Crystal	System	Theory	Remark	0 K thermochemical threshold energy [eV]
gas-phase dissociative electron attachment e⁻ + Hnacnac → CH3NC(CH3)CHC(CH3)NH + CH3⁻	parent molecule: N,N'-dimethyl-2,4-pentanediimine (enamine)	ωB97M-V//ωB97X-D3(BJ)	not checked against measurements	3.07
the gas-phase ion-pair formation e⁻ + CF3OH → CF3⁺ + OH⁻ + e⁻	parent molecule: trifluoromethanol	B2GP-PLYP-D3(BJ)//ωB97X-D3(BJ)	not checked against measurements	12.08
gas-phase dissociative ionization e⁻ + WF5(OiPr) → WF4(OiPr) + F⁺ + 2 e⁻	-	PBE0-D3(BJ)//ωB97X-D3(BJ)	not checked against measurements	22.35
dissociation of an isolated RuHF2 molecule into RuHF and F⁻ upon capture of a free electron	-	ωB97M-V//ωB97X-D3(BJ)	not checked against measurements; a ground state's spin is unsure	1.46